[r2SCAN] Ti3V3Ga2 (R32): modulus of rigidity (G) = 70.5 GPa, Young modulus = 178 GPa, ν = 0.26, D_calc = 5.97 g cm⁻³, bulk modulus under hydrostatic loading = 124 GPa, A^U = 0.09